Relaxed structures from a DFT study of an O vacancy holding one H in amorphous In-W oxide (In:W = 14:1)

They can include metastable forms and reference structures, such as a clean host or a free molecule. Learned potentials proposed many of the starting structures, and made any amorphous part.

A periodic cell (HIn56O95W4, charge +1), relaxed in r2SCAN:
156
Lattice="12.7153 0 0 0 12.7153 0 0 0 12.7153" pbc="T T T"
O 12.565 0.099 0.119
In 2.957 1.469 0.072
O 11.276 4.195 0.098
O 5.266 0.909 0.245
In 7.638 4.477 0.174
In 4.753 11.529 0.245
In 0.619 4.631 0.281
In 6.286 7.97 0.338
O 2.766 12.111 0.276
O 4.632 9.39 0.4
O 1.125 2.532 0.593
O 9.702 6.527 0.662
O 2.467 5.388 0.903
In 11.586 11.208 0.9
In 8.578 10.607 0.964
O 8.084 8.607 1.118
O 1.103 8.168 1.429
In 3.208 8.06 1.465
O 5.965 4.079 1.676
O 5.078 7.037 1.722
O 8.631 4.189 1.942
O 10.466 9.054 1.937
O 7.468 1 1.991
In 5.466 2.076 1.986
O 11.209 2.11 2.082
In 4.183 5.138 2.123
H 5.686 10.273 2.121
O 9.932 11.828 2.051
In 10.719 4.211 2.206
W 9.439 7.534 2.168
O 3.371 1.449 2.354
O 5.331 11.141 2.37
O 0.132 4.393 2.506
In 1.327 2.531 2.657
O 12.603 11.024 2.82
In 9.665 1.062 2.89
O 7.874 6.854 2.941
O 10.657 6.349 3.012
O 3.052 6.696 3.227
O 2.794 9.39 3.164
O 8.037 10.499 3.227
O 2.865 3.916 3.317
In 0.729 9.109 3.257
In 7.252 4.869 3.373
In 6.954 12.232 3.447
In 1.399 5.551 3.611
In 10.281 10.49 3.769
O 5.45 2.379 4.108
O 9.839 3.421 4.103
O 5.332 5.386 4.067
In 4.114 10.564 4.131
In 4.797 7.473 4.207
O 9.424 8.43 4.167
In 3.623 1.023 4.423
O 0.981 1.627 4.474
O 0.507 7.202 4.522
In 7.361 8.793 4.464
In 0.276 12.359 4.466
O 10.815 12.497 4.534
O 8.303 0.723 4.561
O 11.824 9.374 4.737
O 2.522 11.932 4.726
O 5.319 12.313 4.746
In 11.093 7.277 4.95
In 3.905 4.239 5.156
In 7.099 2.266 5.414
O 7.677 4.319 5.427
O 1.815 4.849 5.666
O 9.874 5.716 5.837
W 9.982 3.842 5.851
O 6.51 7.496 5.913
O 3.212 2.367 5.97
O 11.702 3.446 5.974
O 3.776 7.158 6.033
O 7.458 10.308 6.014
O 4.375 10.176 6.22
In 9.753 0.231 6.323
In 1.736 7.038 6.331
O 0.347 11.551 6.423
O 9.062 2.359 6.494
In 1.078 2.909 6.451
In 12.064 9.611 6.82
O 10.088 10.719 6.813
In 2.482 11.134 6.773
In 5.9 11.751 6.793
O 5.05 4.303 6.909
In 6.751 5.653 6.877
O 1.482 9.084 6.91
O 6.205 1.268 6.953
O 11.635 7.437 7.018
In 4.91 8.468 7.322
O 8.9 8.385 7.526
O 4.006 12.527 7.527
O 11.239 0.933 7.571
W 8.513 10.119 7.616
O 8.155 12.303 7.565
In 4.374 2.015 7.699
O 10 4.269 7.948
O 1.289 1.444 7.979
In 10.038 6.476 7.984
O 2.154 6.284 8.233
O 5.522 6.737 8.321
O 0.304 3.9 8.355
In 3.927 5.289 8.425
O 6.593 10.292 8.35
In 0.034 12.456 8.373
In 11.264 2.678 8.718
O 8.067 5.935 8.71
In 7.379 1.21 8.802
O 12.178 9.863 8.848
O 1.876 11.391 8.835
O 3.675 8.954 8.937
O 3.392 3.298 9.047
O 6.762 3.272 8.969
In 1.551 9.197 9.098
In 0.54 5.729 9.408
O 9.359 1.989 9.511
O 8.938 10.299 9.45
O 5.187 1.174 9.582
In 8.577 3.965 9.604
In 3.643 12.385 9.63
In 1.47 2.623 9.813
O 11.139 5.794 9.863
In 6.574 6.662 10.119
O 0.612 7.659 10.128
O 11.68 12.076 10.155
O 4.883 5.223 10.36
In 10.943 9.973 10.521
In 6.958 10.707 10.478
O 7.754 12.71 10.498
O 12.19 2.277 10.574
In 5.284 3.036 10.612
In 9.899 0.215 10.719
O 2.249 0.837 10.769
O 4.843 11.146 10.793
O 6.29 8.626 10.927
O 1.461 4.592 10.96
In 4.082 9.091 10.972
O 10.151 7.874 11.124
O 2.098 9.906 11.123
O 9.142 5.005 11.337
W 10.597 6.231 11.609
In 1.157 11.739 11.626
O 7.103 2.862 11.734
In 3.321 5.324 11.722
O 3.083 7.44 11.959
O 6.795 6.183 12.121
In 0.93 8.269 12.081
O 12.401 9.987 12.124
O 9.879 10.997 12.066
O 3.897 3.259 12.169
O 12.267 6.489 12.318
In 7.443 0.884 12.487
O 9.589 1.224 12.494
In 11.628 1.982 12.648
O 6.952 11.33 12.641

A periodic cell (HIn56O95W4, charge +1), relaxed in HSE06:
156
Lattice="12.7153 0 0 0 12.7153 0 0 0 12.7153" pbc="T T T"
O 12.541 0.066 0.047
In 2.974 1.472 0.093
O 11.299 4.15 0.11
In 7.639 4.492 0.161
O 5.284 0.893 0.27
In 0.622 4.584 0.281
In 6.282 7.958 0.328
In 4.781 11.519 0.263
O 2.805 12.124 0.333
O 4.644 9.389 0.4
O 1.134 2.492 0.637
O 9.701 6.539 0.655
O 2.468 5.323 0.895
In 11.587 11.196 0.884
In 8.587 10.579 0.958
O 8.057 8.603 1.133
O 1.119 8.185 1.418
In 3.22 8.078 1.465
O 5.95 4.079 1.687
O 5.067 7.021 1.696
O 8.619 4.2 1.925
O 7.497 0.958 1.982
In 5.503 2.073 1.978
O 10.43 9.039 1.952
O 9.943 11.786 2.045
O 11.143 2.092 2.069
In 4.176 5.137 2.133
In 10.714 4.189 2.192
W 9.42 7.513 2.171
H 5.716 10.278 2.167
O 3.395 1.484 2.378
O 5.341 11.141 2.385
O 0.135 4.381 2.507
In 1.376 2.549 2.691
O 12.631 11.028 2.8
In 9.651 1.003 2.864
O 7.875 6.824 2.923
O 10.648 6.364 3.008
O 3.042 6.7 3.197
In 0.722 9.112 3.245
O 2.78 9.398 3.163
O 2.872 3.943 3.347
O 8.035 10.518 3.258
In 7.243 4.857 3.37
In 6.957 12.244 3.476
In 1.385 5.566 3.593
In 10.261 10.47 3.769
O 5.539 2.274 4.078
O 9.861 3.551 4.111
O 5.319 5.378 4.071
In 4.1 10.557 4.132
In 4.805 7.468 4.173
O 9.386 8.423 4.172
In 3.688 1.024 4.426
O 0.928 1.634 4.478
O 0.49 7.202 4.512
In 7.346 8.839 4.524
In 0.279 12.354 4.458
O 10.822 12.462 4.528
O 8.331 0.734 4.552
O 11.814 9.379 4.73
O 2.538 11.957 4.735
O 5.321 12.268 4.763
In 11.07 7.294 4.94
In 3.849 4.321 5.2
In 7.13 2.253 5.436
O 7.647 4.318 5.426
O 1.765 4.839 5.651
O 3.239 2.384 5.94
W 9.989 3.896 5.855
O 9.83 5.761 5.866
O 6.467 7.512 5.933
O 11.702 3.536 5.975
O 3.719 7.1 5.967
O 7.455 10.356 6.062
O 4.333 10.145 6.228
In 9.824 0.269 6.32
In 1.686 7.021 6.329
In 1.056 2.89 6.439
O 0.347 11.547 6.423
O 9.094 2.393 6.464
In 12.057 9.611 6.833
O 10.116 10.733 6.842
In 2.462 11.129 6.77
In 5.847 11.719 6.802
O 5.037 4.319 6.912
In 6.724 5.668 6.861
O 1.471 9.065 6.92
O 6.212 1.233 6.954
O 11.603 7.455 6.989
In 4.782 8.388 7.279
O 11.345 1.041 7.48
O 3.984 12.514 7.528
O 8.883 8.466 7.573
O 8.303 12.362 7.607
In 4.359 1.988 7.685
W 8.531 10.204 7.657
O 1.359 1.452 7.969
O 10.008 4.302 7.959
In 10.01 6.523 7.976
O 2.145 6.223 8.196
O 5.477 6.723 8.32
In 0.059 12.515 8.349
O 0.312 3.878 8.372
O 6.631 10.463 8.387
In 3.917 5.251 8.451
In 11.263 2.704 8.732
O 8.035 5.951 8.687
In 7.383 1.204 8.796
O 1.858 11.387 8.825
O 3.66 8.942 8.941
O 12.172 9.734 8.874
O 6.776 3.25 8.999
O 3.401 3.271 9.043
In 1.54 9.198 9.109
In 0.552 5.703 9.418
O 9.365 2.014 9.492
O 8.926 10.324 9.491
O 5.173 1.167 9.562
In 8.583 3.989 9.572
In 3.639 12.376 9.628
In 1.483 2.601 9.815
O 11.147 5.855 9.846
O 11.558 12.064 9.995
In 6.546 6.67 10.101
O 0.731 7.604 10.156
O 4.873 5.208 10.371
O 7.736 0.025 10.51
In 10.948 10.011 10.512
In 6.943 10.732 10.498
O 12.208 2.249 10.565
In 5.292 3.013 10.612
In 9.869 0.227 10.679
O 2.261 0.805 10.789
O 4.823 11.146 10.811
O 6.268 8.624 10.915
O 1.468 4.567 10.965
In 4.082 9.08 10.975
O 10.144 7.883 11.132
O 2.117 9.901 11.132
O 9.164 5.007 11.313
W 10.593 6.256 11.591
In 3.317 5.311 11.729
In 1.238 11.715 11.703
O 7.075 2.86 11.783
O 3.108 7.429 11.986
O 3.891 3.232 12.137
O 6.817 6.192 12.092
In 0.936 8.261 12.084
O 12.427 9.996 12.107
O 9.9 10.983 12.083
O 12.247 6.47 12.308
In 7.459 0.886 12.494
O 9.598 1.207 12.457
In 11.623 1.958 12.644
O 6.972 11.322 12.636

A periodic cell (HIn56O95W4, charge +1), relaxed in r2SCAN:
156
Lattice="12.7153 0 0 0 12.7153 0 0 0 12.7153" pbc="T T T"
O 5.213 1.001 0.097
In 2.904 1.454 0.105
O 11.293 4.188 0.107
O 12.619 0.079 0.172
In 7.634 4.489 0.202
In 0.634 4.622 0.303
In 4.923 11.556 0.284
In 6.303 8.011 0.376
O 4.663 9.44 0.412
O 2.761 12.005 0.396
O 1.099 2.532 0.628
O 9.763 6.505 0.681
O 2.454 5.44 0.925
In 8.657 10.588 0.947
In 11.716 11.153 0.987
O 8.148 8.589 1.09
O 1.126 8.227 1.428
In 3.24 8.126 1.483
O 5.955 4.019 1.665
O 5.054 7.017 1.679
O 7.518 0.925 1.901
In 5.561 1.953 1.917
O 8.626 4.136 1.958
O 10.509 9.036 1.99
O 11.195 2.079 2.094
In 4.191 5.124 2.111
O 10.047 11.73 2.085
In 10.716 4.193 2.211
W 9.464 7.517 2.168
O 4.936 12.015 2.36
O 2.95 1.183 2.488
O 0.121 4.402 2.522
In 2.716 11.605 2.5
In 1.228 2.504 2.744
O 0.423 11.2 2.74
In 9.615 0.997 2.797
O 7.899 6.798 2.897
O 10.671 6.34 3.039
O 2.861 9.595 3.089
O 3.032 6.78 3.247
O 7.983 10.465 3.168
O 2.867 3.889 3.272
In 0.813 9.073 3.318
In 7.234 4.829 3.385
In 6.777 12.104 3.371
In 1.423 5.554 3.593
In 10.106 10.444 3.878
O 5.437 2.378 3.987
O 5.306 5.381 4.046
O 9.886 3.479 4.117
In 4.798 7.5 4.191
O 9.381 8.402 4.203
In 7.28 8.701 4.442
O 8.303 0.642 4.459
In 3.851 0.917 4.49
O 0.519 7.202 4.538
O 10.799 12.412 4.531
In 0.215 12.456 4.548
O 0.677 1.775 4.597
O 11.839 9.424 4.64
O 2.439 12.065 4.671
In 11.084 7.258 4.951
O 5.557 12.493 4.964
In 3.909 4.188 5.128
H 4.478 10.038 5.223
In 7.091 2.131 5.334
O 7.633 4.228 5.419
O 1.849 4.849 5.647
O 3.228 2.317 5.943
W 9.949 3.829 5.87
O 9.823 5.713 5.878
O 3.831 7.227 6.039
O 7.514 10.216 6.003
O 11.663 3.47 6.071
O 6.6 7.446 6.059
O 4.44 10.154 6.187
In 9.739 0.215 6.298
In 1.805 7.027 6.318
In 1.073 2.904 6.449
O 0.36 11.527 6.419
O 9.059 2.306 6.465
In 2.525 11.136 6.639
In 12.094 9.594 6.777
O 10.106 10.68 6.759
In 6.01 11.78 6.839
O 5.007 4.284 6.918
In 6.756 5.566 6.933
O 1.513 9.085 6.859
O 6.252 1.38 7.026
O 11.625 7.447 6.995
In 5.038 8.427 7.368
O 8.13 12.277 7.533
O 4.062 12.49 7.491
O 11.202 0.857 7.621
O 8.956 8.346 7.574
W 8.55 10.065 7.587
In 4.384 2.026 7.705
O 1.279 1.441 8.002
O 9.969 4.236 7.987
In 10.04 6.443 7.991
O 2.179 6.28 8.233
O 6.609 10.218 8.331
O 0.318 3.895 8.369
O 5.512 6.669 8.389
In 0.068 12.42 8.353
In 3.929 5.249 8.479
In 11.279 2.659 8.703
O 1.937 11.378 8.742
In 7.413 1.25 8.81
O 8.076 5.924 8.761
O 12.2 9.886 8.816
O 3.742 8.999 8.918
O 6.755 3.301 9.043
O 3.384 3.267 9.08
In 1.603 9.209 9.051
In 0.56 5.735 9.409
O 8.979 10.317 9.425
O 9.387 1.974 9.541
O 5.182 1.164 9.584
In 3.671 12.347 9.597
In 8.588 3.958 9.66
In 1.475 2.606 9.835
O 11.159 5.792 9.864
O 0.637 7.686 10.1
In 6.582 6.638 10.166
O 11.824 12.062 10.212
O 4.887 5.184 10.428
In 10.982 9.929 10.517
In 7.004 10.691 10.452
O 7.802 12.698 10.463
O 12.206 2.247 10.579
In 9.975 0.174 10.707
In 5.266 2.987 10.688
O 2.276 0.766 10.822
O 4.892 11.172 10.818
O 6.311 8.633 10.943
O 1.465 4.6 10.969
In 4.109 9.133 10.978
O 10.181 7.866 11.141
O 2.112 9.952 11.078
O 9.168 5.007 11.374
In 1.083 11.738 11.541
W 10.631 6.219 11.616
O 7.138 2.865 11.748
In 3.313 5.349 11.749
O 3.097 7.483 11.953
O 9.932 10.993 12.034
In 0.976 8.263 12.066
O 12.425 9.958 12.146
O 3.821 3.261 12.195
O 6.828 6.211 12.167
O 12.309 6.484 12.308
In 7.521 0.887 12.427
O 9.654 1.182 12.488
O 7.044 11.354 12.628
In 11.666 1.966 12.665

A periodic cell (HIn56O95W4, charge +1), relaxed in HSE06:
156
Lattice="12.7153 0 0 0 12.7153 0 0 0 12.7153" pbc="T T T"
O 12.627 0.061 0.143
O 11.314 4.163 0.113
O 5.063 0.922 0.227
In 2.913 1.408 0.202
In 7.712 4.556 0.191
In 0.637 4.598 0.306
In 4.911 11.517 0.349
In 6.274 7.982 0.359
O 4.652 9.414 0.387
O 2.734 11.928 0.432
O 1.095 2.52 0.643
O 9.73 6.492 0.657
O 2.435 5.423 0.926
In 11.693 11.161 0.939
In 8.661 10.541 0.963
O 8.101 8.57 1.094
O 1.112 8.235 1.398
In 3.213 8.133 1.472
In 5.879 2.2 1.625
O 5.978 4.262 1.668
O 5.008 7.037 1.672
O 7.597 0.858 1.867
O 8.616 4.124 1.968
O 10.451 9.018 1.973
O 11.174 2.051 2.078
O 10.061 11.704 2.083
In 10.704 4.159 2.188
In 4.144 5.152 2.157
W 9.432 7.495 2.16
O 4.883 11.8 2.448
O 2.786 1.094 2.499
O 0.104 4.393 2.531
In 2.681 11.552 2.537
In 1.189 2.499 2.764
O 0.397 11.18 2.758
In 9.672 0.939 2.862
O 7.888 6.777 2.872
O 10.653 6.358 3.018
O 2.801 9.545 3.109
O 3.002 6.759 3.242
O 7.968 10.521 3.175
O 2.849 3.877 3.296
In 0.766 9.049 3.297
In 6.739 12.161 3.333
In 7.206 4.854 3.393
In 1.393 5.541 3.607
O 5.569 2.323 3.744
In 10.086 10.432 3.862
O 9.925 3.514 4.11
O 5.274 5.402 4.1
In 4.771 7.536 4.154
O 9.327 8.406 4.175
In 3.909 0.97 4.329
O 8.327 0.664 4.462
O 0.496 7.19 4.54
In 7.231 8.765 4.451
O 10.802 12.39 4.544
O 0.632 1.769 4.613
O 11.801 9.406 4.636
In 0.233 12.443 4.551
O 2.477 12.101 4.698
In 11.049 7.276 4.929
O 5.628 12.639 4.994
In 3.865 4.251 5.171
H 4.495 10.042 5.237
In 7.051 2.113 5.284
O 7.61 4.225 5.398
O 1.823 4.84 5.651
W 9.962 3.843 5.849
O 3.301 2.314 5.869
O 9.808 5.723 5.861
O 3.799 7.249 5.997
O 7.521 10.248 6.028
O 11.666 3.492 6.069
O 6.587 7.511 6.105
O 4.458 10.181 6.194
In 9.738 0.237 6.301
In 1.792 7.036 6.32
O 9.081 2.341 6.44
In 1.078 2.889 6.429
O 0.37 11.514 6.413
In 2.551 11.173 6.63
In 12.089 9.599 6.78
O 10.101 10.707 6.805
In 6.033 11.806 6.831
O 5.006 4.312 6.937
In 6.709 5.614 6.864
O 1.501 9.077 6.865
O 11.574 7.481 6.96
O 6.282 1.519 7.069
In 4.979 8.4 7.35
O 8.123 12.329 7.527
O 4.113 12.494 7.529
O 11.224 0.859 7.607
O 8.937 8.389 7.615
W 8.547 10.1 7.616
In 4.356 1.99 7.692
In 10.019 6.479 7.95
O 1.302 1.444 7.974
O 10.03 4.273 7.963
O 2.176 6.223 8.2
In 0.098 12.428 8.332
O 0.338 3.88 8.375
O 5.471 6.654 8.39
O 6.64 10.293 8.356
In 3.922 5.208 8.519
In 11.317 2.662 8.664
O 8.05 5.918 8.694
O 1.965 11.39 8.712
In 7.399 1.272 8.84
O 12.204 9.837 8.823
O 3.736 8.989 8.913
In 1.598 9.218 9.039
O 3.372 3.228 9.06
O 6.827 3.261 9.381
In 0.574 5.711 9.415
O 8.99 10.353 9.444
O 9.407 2.002 9.479
O 5.183 1.173 9.611
In 8.686 4.019 9.572
In 3.695 12.345 9.626
In 1.488 2.576 9.836
O 11.149 5.823 9.855
In 6.556 6.622 10.134
O 0.697 7.652 10.09
O 11.819 12.048 10.155
O 12.221 2.219 10.546
O 4.867 5.149 10.452
In 10.99 9.971 10.517
In 6.993 10.693 10.463
O 7.845 12.7 10.456
In 10.027 0.222 10.588
In 5.266 2.927 10.805
O 4.894 11.163 10.845
O 2.299 0.747 10.856
O 6.293 8.618 10.924
O 1.473 4.581 10.975
In 4.107 9.124 10.969
O 2.118 9.941 11.047
O 10.189 7.872 11.149
O 9.187 4.975 11.35
W 10.634 6.239 11.605
In 1.147 11.717 11.59
In 3.31 5.332 11.772
O 3.092 7.471 11.951
In 0.984 8.26 12.041
O 6.857 6.22 12.116
O 12.446 9.963 12.126
O 9.952 10.984 12.073
O 6.93 2.729 12.26
O 3.827 3.247 12.268
O 12.289 6.477 12.293
In 7.682 0.763 12.434
O 9.735 1.192 12.369
O 7.056 11.344 12.634
In 11.706 1.951 12.65
